- gaseous BH2(NH3), name: amminedihydridoboron: ωB97M-V//ωB97X-D3(BJ) H 1s character of the excess-electron orbital in the fragmented anion 84 %, contribution from outside the free atoms' occupied shells to the added electron's orbital in the fragmented anion 9 %, root-mean-square (RMS) radius of the attached electron's orbital in the fragmented anion 1.6 Å